Calculated properties

According to DFT (PBEsol), the band of the rock of CH3 bonded to C (mixed with the C-C stretch of CH3 bonded to C; the higher in wavenumber of 2 such; 3 modes per cell) at the reacting site after the step Si-H* + Hf(NEtMe)4 → Si-Hf(NEtMe)3* + HNEtMe on Si(111):H with one H on every atop site (simulation cell of 1.2 nm²) (remark: not checked against measurements; the product may have lower forms) has an integrated IR absorption intensity per cell, polarised along the surface normal of 1.3 km/mol.

According to DFT (PBEsol), the band of the bend of OH bonded to Si (the highest in wavenumber of 3 such; one mode per cell) at the reacting site after the step O-SiH2I* + H2O → O-SiH2(OH)* + HI (earlier: SiH2I2 binds at O-H and loses I as HI) on alpha-cristobalite SiO2 (101) surface carrying 4.9 × 10¹⁴ single silanols/cm² (simulation cell of 1.6 nm²) (remark: not checked against measurements; the product may have lower forms) has an integrated IR absorption intensity per cell, polarised along the surface normal of 4.0 km/mol.